Task: estimate the MACE-MPA-0 (machine-learned potential) result for AuCuSn2 in Imm2, orthorhombic.
Answer: energy of formation -0.10 eV/atom

Task: estimate the PET-OMAD-S (machine-learned potential) result for K2Ba3Sr2Ca in R3m, rhombohedral.
Answer: energy of formation 0.11 eV/atom

Q: What does DFT-PBEsol give for Ti4CN3 in Pm-3m, cubic?
A: The energy of formation is -1.70 eV/atom.

Experiment gives NaNO2 (Imm2) a formation enthalpy of -358.7 kJ/mol (298 K).
Q: What does PBEsol+D3(BJ) give for NaNO2 in Imm2, orthorhombic (remark: doubtful: it includes the strain energy of another functional's geometry)?
A: The energy of formation is -0.99 eV/atom.